Simulation summary

SevenNet-0 (machine-learned potential) predicts that EuPtAgGe2 (I-4m2) (remark: not the ground state) has a mean atomic volume of 20.5 A^3/atom.
GGA-PBEsol predicts that Al5P3Sb2 (R3m) has a mean atomic volume of 23.7 A^3/atom.
GW (G₀W₀@r²SCAN) gives SrCaF4 (#65) a calculated smallest valence-to-conduction band gap at the same k-point of 10.32 eV.
r²SCAN predicts that SrCaPb2O6 (#26) has a mean atomic volume of 14.2 A^3/atom.